With DD-PBE0, we obtain for the self-trapped-hole peroxide state (q = +2) in a-In-Ga-Zn-O with In:Ga:Zn = 2:1:1 (within a few angstroms of a valence-band-edge oxygen atom, originally with zinc neighbors at 1.92, 1.98 and 2.09 Å and one indium at 2.13 Å) (remark: a learned potential made the glass; not checked against measurements, and a related check on crystals missed; a single hole may be bound too weakly; one site in one model) a correlation energy U including structural relaxation of -0.67 eV.